At the PBEsol at r2SCAN's lattice level, S on Si's site in 4H-SiC (P63mc) (4H polytype, charge 0, Cs symmetry) shows a mean distance from S to 3 C neighbours (for the defect's S) of 1.809 Å.